Compound	Case	Theory	Remark	Result
Si(100)-(2×1):H with one H per dimer atom	reaction Si-H* + RuCpEt(CO)2 → Si-Et* + RuH(C5H5)(CO)2 (RuCpEt(CO)2 = dicarbonyl(cyclopentadienyl)(ethyl)ruthenium), 1.18 nm² supercell, gas pressure 10 Pa	transition-state theory on rev-vdW-DF2//r2SCAN+rVV10	this method missed its lab check on sticking probabilities; a lower path may exist; with estimated vibrations	log10 of the net rate per site in s⁻¹, ignoring competing reactions (150 °C) -19.0; log10 of the net rate per site in s⁻¹, ignoring competing reactions (250 °C) -15.6; log10 of the net rate per site in s⁻¹, ignoring competing reactions (350 °C) -13.2; log10 of the net rate per site in s⁻¹, ignoring competing reactions (450 °C) -11.4
amorphous Al₂O₃ surface bearing 7.2 OH groups per nm²	reaction MoCl5 → MoCl4* + Cl* at a full inhibitor layer of aniline (bound by aniline + OH* → C6H6N* + H2O; 4.5 per nm²), 1.11 nm² supercell, gas pressure 10 Pa	transition-state theory on rev-vdW-DF2//r2SCAN+rVV10	not checked against measurements; a structure isn't fully relaxed; from a constrained structure, not a true saddle; one patch of a glass that a learned potential made; the final products' energy is unknown; the slab has a lower form; with estimated vibrations	log10 of the net rate per site in s⁻¹, ignoring competing reactions (250 °C) -36.7; log10 of the net rate per site in s⁻¹, ignoring competing reactions (400 °C) -29.1; log10 of the net rate per site in s⁻¹, ignoring competing reactions (550 °C) -24.2
Co(0001) (clean surface)	reaction Hf(NMe2)4 → Hf(NMe2)3* + NMe2* (Hf(NMe2)4 = tetrakis(dimethylamido)hafnium) at a full inhibitor layer of (dimethylamino)trimethylsilane (bound by SiMe3(NMe2) → SiC5H14N* + ½ H2; 2.0 per nm²), less one molecule per cell,, 1.47 nm² supercell, gas pressure 10 Pa	transition-state theory on optB88-vdW//r2SCAN+rVV10	not checked against measurements; an unconfirmed saddle; the inhibitors move aside, over an unknown barrier; the product can fall back, so it assumes a further step that takes 1 s; with estimated vibrations	log10 of the net rate per site in s⁻¹, ignoring competing reactions (150 °C) 2.3; log10 of the net rate per site in s⁻¹, ignoring competing reactions (250 °C) -1.4; log10 of the net rate per site in s⁻¹, ignoring competing reactions (350 °C) -4.1
amorphous Ta₂O₅ surface bearing 4.7 OH groups per nm²	reaction [C5H7O2]* + Hf(NMe2)4 → NMe2* + [C5H7O2]Hf(NMe2)3* (Hf(NMe2)4 = tetrakis(dimethylamido)hafnium) at a full inhibitor layer of acetylacetone (enol) (bound by Hacac + OH* → C5H7O2* + H2O; 3.1 per nm²), 1.27 nm² supercell, gas pressure 10 Pa	transition-state theory on r2SCAN+rVV10	not checked against measurements; a product has no bond to the surface, and might desorb; an unconfirmed saddle; one patch of a glass that a learned potential made; other bonds change too; the slab has a lower form; with estimated vibrations	log10 of the net rate per site in s⁻¹, ignoring competing reactions (150 °C) -18.8; log10 of the net rate per site in s⁻¹, ignoring competing reactions (250 °C) -16.5; log10 of the net rate per site in s⁻¹, ignoring competing reactions (350 °C) -15.0
Ru(0001) (clean surface)	reaction SiH2(NEt2)2 → SiH(NEt2)2* + H* (SiH2(NEt2)2 = bis(diethylamino)silane) at a full inhibitor layer of aniline (bound by aniline → C6H6N* + ½ H2; 1.9 per nm²), 1.57 nm² supercell, gas pressure 10 Pa	transition-state theory on rev-vdW-DF2//r2SCAN+rVV10	not checked against measurements; assumes that the H is carried off; with estimated vibrations	log10 of the net rate per site in s⁻¹, ignoring competing reactions (150 °C) 4.3; log10 of the net rate per site in s⁻¹, ignoring competing reactions (250 °C) 4.2; log10 of the net rate per site in s⁻¹, ignoring competing reactions (350 °C) 4.2
clean TiN(100) surface	reaction MoO2Cl2 → MoO2Cl* + Cl* at a full inhibitor layer of hexanethiol (bound by HexSH → C6H13S* + ½ H2; 5.6 per nm²), 1.78 nm² supercell, gas pressure 10 Pa	transition-state theory on optB88-vdW//r2SCAN+rVV10	not checked against measurements; from a constrained structure, not a true saddle; its electronic state is in doubt; other bonds change too; the inhibitors move aside, over an unknown barrier; the top may be a constrained point on the way into the layer; with estimated vibrations	log10 of the net rate per site in s⁻¹, ignoring competing reactions (250 °C) -18.2; log10 of the net rate per site in s⁻¹, ignoring competing reactions (400 °C) -14.2; log10 of the net rate per site in s⁻¹, ignoring competing reactions (550 °C) -11.7
amorphous SiO₂ surface bearing 4.1 OH groups per nm²	reaction O-H* + HfCl4 → O-HfCl3* + HCl at a full inhibitor layer of butylphosphonic acid (bound by BuPO3H2 + OH* → PC4H10O3* + H2O; 3.4 per nm²), 1.45 nm² supercell, gas pressure 10 Pa	transition-state theory on HSE06-D3(BJ)//r2SCAN+rVV10	not checked against measurements; an unconfirmed saddle; one patch of a glass that a learned potential made; the separated products may be too high; the slab has a lower form; with estimated vibrations	log10 of the net rate per site in s⁻¹, ignoring competing reactions (150 °C) -17.3; log10 of the net rate per site in s⁻¹, ignoring competing reactions (250 °C) -11.7; log10 of the net rate per site in s⁻¹, ignoring competing reactions (350 °C) -7.8
AlN(0001) with 75% of the surface Al atoms bearing NH₂ and 25% bearing NH₃	reaction Ru(chd)(CO)3 → Ru(chd)(CO)2* + CO (Ru(chd)(CO)3 = tricarbonyl(1,3-cyclohexadiene)ruthenium), 1.00 nm² supercell, gas pressure 10 Pa	transition-state theory on optB88-vdW//r2SCAN+rVV10	r2SCAN+rVV10 missed its lab check on sticking probabilities; the polar slab has an unscreened field	log10 of the net rate per site in s⁻¹, ignoring competing reactions (150 °C) -16.2; log10 of the net rate per site in s⁻¹, ignoring competing reactions (250 °C) -13.1; log10 of the net rate per site in s⁻¹, ignoring competing reactions (350 °C) -11.0; log10 of the net rate per site in s⁻¹, ignoring competing reactions (450 °C) -9.5
Cl- and NH-capped β-Si₃N₄(0001) (6.0 and 6.0 sites/nm², respectively)	reaction Cl* + BuSH → SBu* + HCl (BuSH = butanethiol), 1.50 nm² supercell, gas pressure 10 Pa	transition-state theory on HSE06-D3(BJ)//r2SCAN+rVV10	r2SCAN+rVV10 missed its lab check on sticking probabilities	log10 of the net rate per site in s⁻¹, ignoring competing reactions (150 °C) -20.8; log10 of the net rate per site in s⁻¹, ignoring competing reactions (250 °C) -17.1; log10 of the net rate per site in s⁻¹, ignoring competing reactions (350 °C) -14.6; log10 of the net rate per site in s⁻¹, ignoring competing reactions (450 °C) -12.8
bare Pt(111)	reaction hexyne → C6H9* + H* (by C-H scission; hexyne = 3-hexyne), 1.07 nm² cell, gas at 10 Pa	transition-state theory on optB88-vdW//r2SCAN+rVV10	r2SCAN+rVV10 missed its lab check on sticking probabilities; assumes that the H is carried off; its electronic state is in doubt	log10 of the net rate per site in s⁻¹, ignoring competing reactions (150 °C) 2.1; log10 of the net rate per site in s⁻¹, ignoring competing reactions (250 °C) 3.9; log10 of the net rate per site in s⁻¹, ignoring competing reactions (350 °C) 4.3; log10 of the net rate per site in s⁻¹, ignoring competing reactions (450 °C) 4.3
Mo(110) (clean surface)	reaction Mo(MeCp)(CO)2(NO) → O* + C8H7MoNO2* (Mo(MeCp)(CO)2(NO) = dicarbonyl(methylcyclopentadienyl)(nitrosyl)molybdenum) at a full inhibitor layer of acetylacetone (enol) (bound by Hacac → C5H7O2* + ½ H2; 3.3 per nm²), 1.54 nm² supercell, gas pressure 10 Pa	transition-state theory on r2SCAN+rVV10	not checked against measurements; a higher saddle may lie on the way; a spectator ligand has slipped on or left its metal; the inhibitors move aside, over an unknown barrier; with estimated vibrations	log10 of the net rate per site in s⁻¹, ignoring competing reactions (150 °C) -21.1; log10 of the net rate per site in s⁻¹, ignoring competing reactions (250 °C) -17.9; log10 of the net rate per site in s⁻¹, ignoring competing reactions (350 °C) -15.7
Cu(111) (clean surface)	reaction SiH2I2 → SiHI2* + H*, 0.88 nm² supercell, gas pressure 10 Pa	transition-state theory on optB88-vdW//r2SCAN+rVV10	r2SCAN+rVV10 missed its lab check on sticking probabilities; assumes that the H is carried off; the adsorbed molecule has a nearly broken bond; with estimated vibrations	log10 of the net rate per site in s⁻¹, ignoring competing reactions (150 °C) -1.3; log10 of the net rate per site in s⁻¹, ignoring competing reactions (250 °C) 1.5; log10 of the net rate per site in s⁻¹, ignoring competing reactions (350 °C) 3.3; log10 of the net rate per site in s⁻¹, ignoring competing reactions (450 °C) 4.0
Ir(111) (clean surface)	reaction BuSH → C4H9S* + H* (by C-H scission; BuSH = butanethiol), 1.02 nm² supercell, gas pressure 10 Pa	transition-state theory on r2SCAN+rVV10	this method missed its lab check on sticking probabilities; assumes that the H is carried off; with estimated vibrations	log10 of the net rate per site in s⁻¹, ignoring competing reactions (150 °C) 4.4; log10 of the net rate per site in s⁻¹, ignoring competing reactions (250 °C) 4.4; log10 of the net rate per site in s⁻¹, ignoring competing reactions (350 °C) 4.3; log10 of the net rate per site in s⁻¹, ignoring competing reactions (450 °C) 4.3
bare W(110)	reaction [S]* + Hf(NMe2)4 → NMe2* + [S]Hf(NMe2)3* (Hf(NMe2)4 = tetrakis(dimethylamido)hafnium) at a full inhibitor layer of benzenethiol (bound by PhSH → C6H5* + S* + ½ H2; 2.0 per nm²), 1.48 nm² cell, gas at 10 Pa	transition-state theory on optB88-vdW//r2SCAN+rVV10	not checked against measurements; an unconfirmed saddle; the product can fall back, so it assumes a further step that takes 1 s; with estimated vibrations	log10 of the net rate per site in s⁻¹, ignoring competing reactions (150 °C) -15.6; log10 of the net rate per site in s⁻¹, ignoring competing reactions (250 °C) -16.3; log10 of the net rate per site in s⁻¹, ignoring competing reactions (350 °C) -16.8
amorphous WO3 with 4.1 OH per nm² (a model of tungsten's native oxide)	reaction [C5H13O2Si]* + Ru(tmm)(CO)3 → [C5H13O2Si]Ru(tmm)(CO)2* + CO (Ru(tmm)(CO)3 = tricarbonyl(trimethylenemethane)ruthenium) at a full inhibitor layer of trimethoxy(propyl)silane (bound by Si(nPr)(OMe)3 + H* → SiC5H13O2* + CH4O; 2.0 per nm²), 1.46 nm² cell, gas at 10 Pa	transition-state theory on rev-vdW-DF2//r2SCAN+rVV10	not checked against measurements; an unconfirmed saddle; one patch of a glass that a learned potential made; with estimated vibrations	log10 of the net rate per site in s⁻¹, ignoring competing reactions (150 °C) -20.4; log10 of the net rate per site in s⁻¹, ignoring competing reactions (250 °C) -16.6; log10 of the net rate per site in s⁻¹, ignoring competing reactions (350 °C) -14.0
hydroxylated m-ZrO₂(1̄11) with 4.5 bridging OH/nm²	reaction [C6H5N]H* + Ru(EtCp)2 → [C6H5N]Ru(EtCp)* + EtCpH (Ru(EtCp)2 = bis(ethylcyclopentadienyl)ruthenium) at a full inhibitor layer of aniline (bound by aniline + OH* → C6H6N* + H2O; 2.3 per nm²), less one molecule per cell,, 1.33 nm² supercell, gas pressure 10 Pa	transition-state theory on ωB97M-V//r2SCAN+rVV10	not checked against measurements; with estimated vibrations	log10 of the net rate per site in s⁻¹, ignoring competing reactions (150 °C) -28.1; log10 of the net rate per site in s⁻¹, ignoring competing reactions (250 °C) -22.3; log10 of the net rate per site in s⁻¹, ignoring competing reactions (350 °C) -19.0
amorphous HfO₂ surface bearing 6.7 OH groups per nm²	reaction O-H* + Hf(NMe2)4 → O-Hf(NMe2)3* + HNMe2 (Hf(NMe2)4 = tetrakis(dimethylamido)hafnium) at a full inhibitor layer of hexanethiol (bound by HexSH + OH* → C6H13S* + H2O; 4.2 per nm²), less one molecule per cell,, 1.19 nm² supercell, gas pressure 10 Pa	transition-state theory on r2SCAN+rVV10	not checked against measurements; an unconfirmed saddle; one patch of a glass that a learned potential made; the separated products may be too high; with estimated vibrations	log10 of the net rate per site in s⁻¹, ignoring competing reactions (150 °C) -13.3; log10 of the net rate per site in s⁻¹, ignoring competing reactions (250 °C) -12.2; log10 of the net rate per site in s⁻¹, ignoring competing reactions (350 °C) -11.4
bare TiSi₂(001) in the C54 phase	reaction Hf(NMe2)4 → C8H23HfN4* + H* (by C-H scission; Hf(NMe2)4 = tetrakis(dimethylamido)hafnium) at a full inhibitor layer of (dimethylamino)trimethylsilane (bound by SiMe3(NMe2) → SiC3H9* + C2H6N*; 1.3 per nm²), 1.57 nm² supercell, gas pressure 10 Pa	transition-state theory on optB88-vdW//r2SCAN+rVV10	not checked against measurements; assumes that the H is carried off; the slab has a lower form; with estimated vibrations	log10 of the net rate per site in s⁻¹, ignoring competing reactions (150 °C) -9.6; log10 of the net rate per site in s⁻¹, ignoring competing reactions (250 °C) -9.2; log10 of the net rate per site in s⁻¹, ignoring competing reactions (350 °C) -8.8
amorphous TiO₂ surface bearing 4.1 OH groups per nm²	reaction O-[C4H12NSi]* + MoO2Cl2 → O-MoOCl2(O[C4H12NSi])* at a full inhibitor layer of bis(dimethylamino)dimethylsilane (bound by SiMe2(NMe2)2 + H* → SiC4H12N* + C2H7N; 2.0 per nm²), less one molecule per cell,, 1.46 nm² supercell, gas pressure 10 Pa	transition-state theory on optB88-vdW//r2SCAN+rVV10	not checked against measurements; one patch of a glass that a learned potential made; the product can fall back, so it assumes a further step that takes 1 s; with estimated vibrations	log10 of the net rate per site in s⁻¹, ignoring competing reactions (250 °C) -3.3; log10 of the net rate per site in s⁻¹, ignoring competing reactions (400 °C) -5.8; log10 of the net rate per site in s⁻¹, ignoring competing reactions (550 °C) -7.4